1. gas-phase dissociative electron attachment e⁻ + SnMeCl3 → SnCl3 + CH3⁻: r2SCAN-D4//ωB97X-D3(BJ) (remark: not checked against measurements) E_th (thermochemical, 0 K) 2.73 eV
2. ZnInGaO4 (indium gallium zinc oxide) (space group No. 160), point defect Al(Zn), ordered structure, charge state +1, phonon-carrier scattering neglected, defect concentration 1×10²⁰ cm⁻³, directionally averaged: HSE06 (partly with r2SCAN force constants) + T-matrix and Boltzmann transport (remark: the same calculation in r2SCAN missed its lab check on dopants that give free carriers; the defect's scattering is probably a little low; the real, disordered material conducts heat much less well) κ_lat at 300 K with the defect modeled as a pure force-constant perturbation 23.7 W/mK
3. aqueous-phase Si–N bond breaking by H3PO4 in silicon nitride modeled by the Si(NH2)F2-NH2 cluster, 1 M etchant, 3 more waters treated explicitly, associative channel: r2SCAN-D4/SMD//B3LYP-D4 (remark: this method missed its lab check) ΔG(separated reactants → adduct Int4) at 25 °C -64.2 kJ/mol, free energy of the fourth transition state (forming the Si–O bond) with respect to the isolated reactants at 25 °C -45.5 kJ/mol, free-energy difference at 25 °C (fifth intermediate, an adduct, minus separated reactants) -87.9 kJ/mol, G_rel of intermediate 6 (adduct, 25 °C, zero at isolated reactants) -102.1 kJ/mol, Gibbs energy of the sixth activated complex (Si-N cleavage) minus the summed Gibbs energies of the isolated reactants at 25 °C -45.6 kJ/mol, free energy of the product complex with respect to the isolated reactants at 25 °C -112.5 kJ/mol
4. monoclinic zirconia, point defect N(i), C1 geometry, q = +3: r2SCAN average distance between the defect N atom and 2 neighboring O atoms 1.268 Å, total spin moment m_spin 0 μB